DFT results

When the band of the bend of CH bonded to two C and O (mixed with the umbrella of CH3 bonded to C; 3 modes per cell) at the reacting site after the step O-SiMe3* + [AlMe2(OiPr)]2 → O-Al2Me3(OiPr)2* + SiMe4 (earlier: SiMe3(NMe2) binds at O-H and loses NMe2 as HNMe2) on α-cristobalite SiO2(101) with 4.9 single silanols per nm² (1.6 nm² cell) is calculated with rev-vdW-DF2 (remark: not checked against measurements; the product may have lower forms), the absolute IR intensity A per cell (E-field perpendicular to the surface) is 4.2 km/mol.